r2SCAN run on Hf2ZrIrAu2Ga3 [Amm2] finished: absorptive part of the interband relative permittivity at 0.5 eV = 39, absorptive part of the interband relative permittivity at 0.75 eV = 37, absorptive part of the interband relative permittivity at 1 eV = 33, absorptive part of the interband relative permittivity at 1.25 eV = 23, absorptive part of the interband relative permittivity at 1.5 eV = 19, absorptive part of the interband relative permittivity at 2 eV = 18
r2SCAN run on BaAuAl6 [P4/mmm] finished: absorptive part of the interband relative permittivity at 3 eV = 22, absorptive part of the interband relative permittivity at 5 eV = 4.4
r²SCAN+rVV10 run on Ba2PdAuP2 [P-6m2] finished: absorptive part of the interband relative permittivity at 3 eV = 6.7, absorptive part of the interband relative permittivity at 5 eV = 7.1
r2SCAN run on eta-Hf3N2 [R-3m] finished: absorptive part of the interband relative permittivity at 0.5 eV = 29, absorptive part of the interband relative permittivity at 0.75 eV = 30, absorptive part of the interband relative permittivity at 1 eV = 29, absorptive part of the interband relative permittivity at 1.25 eV = 30, absorptive part of the interband relative permittivity at 1.5 eV = 22, absorptive part of the interband relative permittivity at 2 eV = 15